Calculated properties

crystal	space group	system	theory	remark	result
zinc-blende GaAs	F-43m	Si on As's site next to a vacancy of As, charge -1, spin 1/2, about C1 symmetry, nucleus: As with 4 Ga at 2.44 to 2.48 Å, 2.48 Å from the atom with the most spin	HSE06	this charge is never the stable one	C_Q(⁷⁵As) 28.4 MHz; asymmetry of the EFG tensor 0.36; ∫(ρ↑ − ρ↓) dV over the atom's Voronoi cell 0.061 electrons; net s-electron spin within the atom's projector augmented-wave sphere 0.005 electrons; N_p↑ − N_p↓ in the atom's PAW sphere 0.024 electrons; d contribution to the site's PAW-sphere spin magnetisation 0.002 electrons
alpha-GaN	-	substitutional arsenic on the nitrogen site paired with substitutional manganese on the gallium site, charge 0, spin 2, about C3v symmetry, nucleus: As with 3 Ga at 2.30 Å and 1 Mn at 2.31 Å, part of the defect, 2.31 Å from the atom with the most spin	DD-PBE0 on HSE06 geometries	-	C_Q(⁷⁵As) 105 MHz; ∫(ρ↑ − ρ↓) dV over the atom's Voronoi cell -0.170 electrons
α-quartz SiO2	P3221	substitutional arsenic on the silicon site paired with substitutional sulfur on the oxygen site, charge 0, spin 1/2, about C1 symmetry, nucleus: As with 3 O at 1.75 to 1.79 Å and 1 S at 2.34 Å, part of the defect, 2.34 Å from the atom with the most spin	PBEsol on HSE06 geometries	-	C_Q(⁷⁵As) -91.2 MHz; ∫(ρ↑ − ρ↓) dV over the atom's Voronoi cell 0.268 electrons